Calculated properties

Task: estimate the mBEEF result for Al2CO (space group P-4m2).
Answer: hole mass (harmonic mean over directions) 0.710 m_e

Task: estimate the GLLB-SC result for Ba$_2$SrAs$_2$ (space group P$\bar{3}$m1, trigonal).
Answer: hole mass (harmonic mean over directions) 0.491 m_e

Task: estimate the GGA-PBEsol result for ZnN$_6$ (space group C2, monoclinic).
Answer: hole mass (harmonic mean over directions) 1.806 m_e, shear modulus (Hill average) 7.42 GPa, Young's modulus (Hill average) 19.39 GPa, Poisson's ratio (Hill average) 0.307, longitudinal speed of sound in a polycrystal 3.258 km/s and transverse speed of sound in a polycrystal 1.720 km/s

Q: What does LAK give for CuIn2PS2 (space group I-4m2)?
A: The hole mass (harmonic mean over directions) is 0.393 m_e.

Task: estimate the r²SCAN result for MgCdSn$_2$P$_4$ (space group I$\bar{4}$, tetragonal).
Answer: hole mass (harmonic mean over directions) 0.266 m_e

Q: What does mTASK give for Sn$_2$PtS$_3$Se$_3$ (space group P3m1, trigonal)?
A: The hole mass (harmonic mean over directions) is 1.317 m_e.

Q: What does r2SCAN+rVV10 give for LaPtBiO$_6$ (space group P312, trigonal)?
A: The hole mass (harmonic mean over directions) is 1.991 m_e.

Task: estimate the r²SCAN result for BaSr$_3$Mg$_2$As$_2$P$_2$ (space group Cm, monoclinic).
Answer: hole mass (harmonic mean over directions) 0.521 m_e, highest zone-centre vibration of the computed cell 308.8 cm⁻¹ and energy of mixing from BaSr3Mg2As4 and BaSr3Mg2P4 in the Cm structure -3.869 meV/atom

Q: What does GGA-PBEsol give for KC2S2 (space group I4/mmm)?
A: The hole mass (harmonic mean over directions) is 1.020 m_e, the shear modulus (Hill average) is 5.74 GPa, the Young's modulus (Hill average) is 14.55 GPa, the Poisson's ratio (Hill average) is 0.267 and the longitudinal speed of sound in a polycrystal is 3.206 km/s.

Q: What does r²SCAN give for ZnSnSbP (space group Cc, monoclinic)?
A: The hole mass (harmonic mean over directions) is 0.097 m_e, the highest zone-centre vibration of the computed cell is 323.6 cm⁻¹ and the energy of mixing from ZnSnP2 and ZnSnSb2 in the I-42d structure is 26.77 meV/atom.

Q: What does GGA-PBEsol give for Ba$_4$Se$_3$SI$_4$ (space group C2, monoclinic)?
A: The hole mass (harmonic mean over directions) is 0.995 m_e, the shear modulus (Hill average) is 9.14 GPa, the Young's modulus (Hill average) is 24.07 GPa, the highest zone-centre vibration of the computed cell is 381.5 cm⁻¹, the energy of mixing from BaSI and BaSeI in the C2/m structure is 4.669 meV/atom and the Poisson's ratio (Hill average) is 0.317.

Q: What does N12 give for GaNbF$_6$ (space group Fm$\bar{3}$m, cubic)?
A: The hole mass (harmonic mean over directions) is 1.079 m_e.

Q: What does r²SCAN give for NaLiLaScTe$_4$ (space group P2/m, monoclinic)?
A: The hole mass (harmonic mean over directions) is 0.415 m_e, the highest zone-centre vibration of the computed cell is 229.8 cm⁻¹ and the energy of mixing from Li2LaScTe4 and Na2LaScTe4 in the P2/m structure is -9.042 meV/atom.

Task: estimate the LDA result for Cu$_2$ZnI$_4$ (space group I$\bar{4}$2m, tetragonal).
Answer: hole mass (harmonic mean over directions) 0.517 m_e, shear modulus (Hill average) 13.99 GPa, Young's modulus (Hill average) 36.01 GPa, elastic constant C11 39.41 GPa and elastic constant C12 21.98 GPa

Task: estimate the HSE12 result for RbOsF$_6$ (space group R$\bar{3}$m, rhombohedral) (remark: doubtful).
Answer: hole mass (harmonic mean over directions) 6.767 m_e

Task: estimate the r²SCAN result for LuScTa$_2$O$_8$ (space group P2, monoclinic) (remark: doubtful).
Answer: hole mass (harmonic mean over directions) 2.175 m_e

Q: What does LDA give for K2Rb2SSe (space group P4mm) (remark: doubtful)?
A: The hole mass (harmonic mean over directions) is 1.599 m_e.

Task: estimate the SCAN result for BiSbSTe$_2$ (space group P2/m, monoclinic) (remark: doubtful: the gap is so narrow that the bands may be inverted).
Answer: hole mass (harmonic mean over directions) 0.124 m_e

Q: What does LDA give for Ag$_3$AuSe$_2$ (space group R32, rhombohedral)?
A: The hole mass (harmonic mean over directions) is 0.759 m_e.

Task: estimate the mTASK result for NaSrTlCl$_6$ (space group P312, trigonal) (remark: doubtful).
Answer: hole mass (harmonic mean over directions) 2.517 m_e

Q: What does TASK give for Zn$_3$AsCl$_2$I (space group Pm, monoclinic)?
A: The hole mass (harmonic mean over directions) is 0.391 m_e.

Q: What does N12 give for TaNbBi2O10 (space group Amm2) (remark: doubtful)?
A: The hole mass (harmonic mean over directions) is 4.947 m_e.

Q: What does LDA give for Sr$_5$CaO$_6$ (space group C2/m, monoclinic)?
A: The hole mass (harmonic mean over directions) is 0.804 m_e.

Task: estimate the optB88-vdW result for SrZrAsPO8 (space group Cm) (remark: doubtful).
Answer: hole mass (harmonic mean over directions) 4.894 m_e

Task: estimate the HISS result for CuHg$_2$GaSe$_2$S$_2$ (space group P1, triclinic).
Answer: hole mass (harmonic mean over directions) 0.271 m_e and energy of mixing from CuHg2GaSe4 and CuHg2GaS4 in the I-4 structure 3.474 meV/atom

Task: estimate the r2SCAN+rVV10 result for ZrTiSnS$_6$ (space group P3m1, trigonal).
Answer: hole mass (harmonic mean over directions) 0.921 m_e

Q: What does r2SCAN+rVV10 give for SnMg$_3$SeTe$_3$ (space group Pmm2, orthorhombic)?
A: The hole mass (harmonic mean over directions) is 0.717 m_e.

Task: estimate the TASK result for GaAlAsBi (space group P3m1).
Answer: hole mass (harmonic mean over directions) 0.054 m_e

Task: estimate the HSE06 result for GdSc3In2N6 (space group P3m1).
Answer: hole mass (harmonic mean over directions) 0.409 m_e and largest spin moment on one atom 6.896 μB

Task: estimate the EV93 result for Cd$_4$HgSe$_2$Te$_3$ (space group R3m, rhombohedral).
Answer: hole mass (harmonic mean over directions) 0.183 m_e

Q: What does TASK give for KNaRb$_2$Se$_2$ (space group P4mm, tetragonal) (remark: doubtful)?
A: The hole mass (harmonic mean over directions) is 2.303 m_e.

Task: estimate the GGA-PBEsol result for Cd$_2$HfSnO$_6$ (space group R3, rhombohedral) (remark: doubtful: two programs disagree under PBEsol).
Answer: hole mass (harmonic mean over directions) 2.445 m_e